At the MS2 level, MnBr2 [C2/m] ((001)-plane biaxial strain: +1.6%, cell clamped out of plane) (remark: doubtful) shows a harmonic mean of the directional hole effective masses of 1.472 m_0.
At the mBJ level, KNbS3 [R3m] shows a harmonic mean of the directional hole effective masses of 0.782 m_0.
At the GFN1-xTB (tight binding) level, PbSi3C4 [P-43m] shows a harmonic mean of the directional hole effective masses of 1.267 m_0, a G_Hill of 111.0 GPa, a Hill-averaged Young's modulus of 276.2 GPa, a highest Γ-point phonon frequency of the simulation cell of 688.2 1/cm and a ΔE vs. Amm2 order of -20.40 meV/atom.
At the GGA-PBE level, ordered Sc0.6In0.4N [R-3m] (biaxial ε∥ = +3%, (0001) plane) shows a harmonic mean of the directional hole effective masses of 0.606 m_0.
At the revPBE+D3 level, ordered Sn0.25Si0.75O2 [P-4m2] (remark: doubtful) shows a harmonic mean of the directional hole effective masses of 2.148 m_0.
According to r²SCAN+D3(BJ), MgSn3O4 [Pmm2] has a harmonic mean of the directional hole effective masses of 0.588 m_0.
At the optB88-vdW level, Sb2Te3 [Pnma] (-1.2% uniaxial strain parallel to [001]) (remark: doubtful) shows a harmonic mean of the directional hole effective masses of 0.739 m_0. When unstrained Sb2Te3 (trigonal, R-3m) is measured, the hole mass is 0.34 m_e (density-of-states).
According to GGA-PBE, SrPbTi2O6 [Pmn21] (remark: doubtful) has a harmonic mean of the directional hole effective masses of 1.940 m_0.
At the DFT-LDA level, WSTe [Cm] (-2.4% uniaxial strain along [100]) shows a harmonic mean of the directional hole effective masses of 0.902 m_0.
At the rev-vdW-DF2 level, ordered GeS0.25Se0.75 [Pm] (biaxial ε∥ = -1%, (001) plane) shows a harmonic mean of the directional hole effective masses of 0.566 m_0, a strain energy per atom of 1.565 meV/atom and an average of the two in-plane principal stresses (tension taken as positive) of -1.037 GPa.
At the GGA-PBE level, Zr3Si3N8 [Imm2] shows a harmonic mean of the directional hole effective masses of 0.654 m_0.
At the vdW-DF2 level, AlB3N4 [Pmm2] (remark: doubtful) shows a harmonic mean of the directional hole effective masses of 1.185 m_0.
At the GGA-PBEsol level, cubic SrSnO3 [Pm-3m] (remark: doubtful) shows a harmonic mean of the directional hole effective masses of 1.011 m_0.
According to GGA-PBEsol, LaScB2S6 [R-3] has a harmonic mean of the directional hole effective masses of 0.658 m_0.
According to revTPSS, rutile-type ZrO2 has a harmonic mean of the directional hole effective masses of 1.923 m_0.
According to GGA-PBEsol, CdPbSSe [P3m1] has a harmonic mean of the directional hole effective masses of 0.656 m_0.
At the GGA-PBEsol level, Ba2TiSnO6 [P4/mmm] (biaxial ε∥ = -1%, (110) plane) (remark: doubtful) shows a harmonic mean of the directional hole effective masses of 1.110 m_0.
At the GGA-PBEsol level, MgZn2O3 [Cmc21] (-3% [010] uniaxial strain, lateral dimensions fixed) (remark: doubtful) shows a harmonic mean of the directional hole effective masses of 0.795 m_0.
At the r²SCAN level, TiSn4S8Se2 [P3m1] shows a harmonic mean of the directional hole effective masses of 0.599 m_0.
At the GGA-PBEsol level, KBiZr2O6 [Amm2] shows a harmonic mean of the directional hole effective masses of 1.764 m_0.
According to r²SCAN, BAlAsN [P3m1] has a harmonic mean of the directional hole effective masses of 0.304 m_0.
According to GGA-PBEsol, a sheet of NiV2O6 (+0.5% biaxial strain in its plane) has a harmonic mean of the directional hole effective masses of 2.556 m_0, a largest on-site spin moment of 1.453 μB, a strain energy per atom of 0.013 meV/atom and a mean normal membrane stress (tension positive) of 0.366 N/m.
According to GGA-PBE, ScCu2GaO4 [P-3m1] (at p = 12 GPa) (remark: doubtful) has a harmonic mean of the directional hole effective masses of 0.976 m_0.
According to GGA-PBEsol, SrCa3Zn2P4 [Amm2] (remark: doubtful: the gap is so narrow that the bands may be inverted) has a harmonic mean of the directional hole effective masses of 0.409 m_0.